We ran r²SCAN on a Sr2Cu3(010) slab in Cmcm, #63 and found that its adsorption energy of OH calculated with the r²SCAN functional is -1.79 eV, its energy of chlorine adsorption with the regularized-restored SCAN (r²SCAN) functional is -2.82 eV and its difference in adsorption energy (Cl minus OH) at the r2SCAN level is -1.027 eV. We ran r²SCAN on MoSi2-type Hf2Cu in I4/mmm (remark: −2.64 eV on another face) and found that its adsorption energy of OH calculated with the r²SCAN functional is -1.69 eV. We ran r²SCAN on the (111) surface of fluorite-type LuH2 in Fm-3m (slab: large) and found that its adsorption energy of OH calculated with the r²SCAN functional is -1.59 eV, its adsorption energy of OOH calculated with the r²SCAN functional is 2.38 eV and its r²SCAN relative adsorption energy ΔΔE_ads(OH − OOH) is -3.964 eV. When the (001) surface of Pd3AgBe2 in P4/mmm is calculated with r²SCAN, the adsorption energy of OH calculated with the r²SCAN functional is 0.15 eV, the adsorption energy of OOH calculated with the r²SCAN functional is 3.45 eV and the r²SCAN relative adsorption energy ΔΔE_ads(OH − OOH) is -3.3 eV. We ran r²SCAN on Hf4TaRu5 in P4/mmm, #123 (slab: large) and found that its adsorption energy of OH calculated with the r²SCAN functional is -2.201 eV. When a γ-Ni2Zn11(110) slab is calculated with r²SCAN, the adsorption energy of OH calculated with the r²SCAN functional is -0.49 eV, the energy of chlorine adsorption with the regularized-restored SCAN (r²SCAN) functional is -1.07 eV and the difference in adsorption energy (Cl minus OH) at the r2SCAN level is -0.587 eV. We ran r²SCAN on a CoRuO4(100) slab in Cmmm, #65 (slab: large) and found that its adsorption energy of OH calculated with the r²SCAN functional is 0.90 eV. We ran r²SCAN on a Zr2InN(10-10) slab in P63/mmc, #194 (slab: large) and found that its adsorption energy of OH calculated with the r²SCAN functional is -1.93 eV. We ran r²SCAN on a Pd4Cu3Sb(100) slab in Pmma, #51 and found that its adsorption energy of OH calculated with the r²SCAN functional is -0.22 eV, its adsorption energy of OOH calculated with the r²SCAN functional is 3.32 eV and its r²SCAN relative adsorption energy ΔΔE_ads(OH − OOH) is -3.547 eV. We ran r²SCAN on a La2Au5Ge3(120) slab in Ibam, #72 (slab: large) and found that its adsorption energy of OH calculated with the r²SCAN functional is -1.04 eV. When a PdAu(01-12) slab in R-3m, #166 is calculated with r²SCAN, the adsorption energy of OH calculated with the r²SCAN functional is 0.69 eV, the adsorption energy of OOH calculated with the r²SCAN functional is 3.93 eV and the r²SCAN relative adsorption energy ΔΔE_ads(OH − OOH) is -3.244 eV. We ran r²SCAN on a Ti2CrRh(110) slab in P4/mmm, #123 and found that its adsorption energy of OH calculated with the r²SCAN functional is -2.48 eV, its energy of chlorine adsorption with the regularized-restored SCAN (r²SCAN) functional is -2.71 eV and its difference in adsorption energy (Cl minus OH) at the r2SCAN level is -0.223 eV.